DFT results

With r2SCAN meta-GGA, we obtain for Li2Ti3S6 (C2/m) a net magnetic moment of 0.00 μB/atom. With r2SCAN+U, we obtain for K3PuI6 (P2_1/c) a net magnetic moment of 0.50 μB/atom. With r2SCAN+rVV10, we obtain for In2NpBr8 (C2/m) a net magnetic moment of 0.27 μB/atom. With r2SCAN meta-GGA, we obtain for LaEuAl3O7 (P2_1) a net magnetic moment of 0.58 μB/atom. Calculations on Rb3NaMnCl6 (R-3m) with r2SCAN+U+rVV10 yield a net magnetic moment of 0.00 μB/atom. Calculations on Cs3Cd2PuBr9 (P-3m1) with r2SCAN+U yield a net magnetic moment of 0.00 μB/atom. With r2SCAN meta-GGA, we obtain for La3Sc2Mg3 (Immm) a net magnetic moment of 0.00 μB/atom. Calculations on TiTa2O6 (P42/mnm) with r2SCAN+U yield a net magnetic moment of 0.00 μB/atom. With r2SCAN meta-GGA, we obtain for Ba2RhN2 (I4/mmm) a net magnetic moment of 0.20 μB/atom. With r2SCAN+rVV10, we obtain for CoSb2O3At2 (P-1) a net magnetic moment of 0.00 μB/atom. Calculations on MnNi3Pt12 (P4/mmm) with r2SCAN meta-GGA yield a net magnetic moment of 0.00 μB/atom. Calculations on Na4Cr3NpS8 (R-3m) with r2SCAN meta-GGA yield a net magnetic moment of 0.00 μB/atom. Calculations on SrFeRhP2 (I-4m2) with r2SCAN meta-GGA yield a net magnetic moment of 0.00 μB/atom. With r2SCAN meta-GGA, we obtain for LiCe2ScS5 (Cmc2_1) a net magnetic moment of 0.22 μB/atom. With r2SCAN+U+rVV10, we obtain for RbVBr3 (P-3c1) a net magnetic moment of 0.00 μB/atom. With r2SCAN meta-GGA, we obtain for Ti5NbPt6 (Cmmm) a net magnetic moment of 0.13 μB/atom. Calculations on MnAg2Au (Pmm2) with r2SCAN meta-GGA yield a net magnetic moment of 0.00 μB/atom. Calculations on LaEu4O5 (I4/mmm) with r2SCAN meta-GGA yield a net magnetic moment of 0.00 μB/atom. With r2SCAN meta-GGA, we obtain for VIrPt2 (Ama2) a net magnetic moment of 0.00 μB/atom. With r2SCAN+U, we obtain for Ba2CoInO5 (P2_1) a net magnetic moment of 0.00 μB/atom. With r2SCAN meta-GGA, we obtain for Sr2CuPuS5 (Cmc2_1) a net magnetic moment of 0.00 μB/atom. With r2SCAN meta-GGA, we obtain for SrCaRh (Cmce) a net magnetic moment of 0.05 μB/atom. With r2SCAN meta-GGA, we obtain for Ba5Au2Sn (I4/mcm) a net magnetic moment of 0.04 μB/atom. With r2SCAN+rVV10, we obtain for C10H18Cl2CoN6 (P-1) a net magnetic moment of 0.00 μB/atom. Calculations on Na2Cr(AsO4)(CO3) (P2_1/m) with r2SCAN+U yield a net magnetic moment of 0.00 μB/atom. With r2SCAN meta-GGA, we obtain for ScV2Fe9 (R-3m) a net magnetic moment of 1.32 μB/atom. Calculations on LiAc2MnO6 (Fm-3m) with r2SCAN+U yield a net magnetic moment of 0.20 μB/atom. Calculations on CaPtGeO6 (P-31c) with r2SCAN meta-GGA yield a net magnetic moment of 0.00 μB/atom. Calculations on La2Ga2Al (C2/m) with r2SCAN meta-GGA yield a net magnetic moment of 0.00 μB/atom. Calculations on Li2AmN2 (P-3m1) with r2SCAN meta-GGA yield a net magnetic moment of 1.00 μB/atom. With r2SCAN+U+rVV10, we obtain for NH4Fe(HPO3)2 (P63mc) a net magnetic moment of 0.00 μB/atom. With r2SCAN meta-GGA, we obtain for La2Fe2In (Immm) a net magnetic moment of 0.00 μB/atom.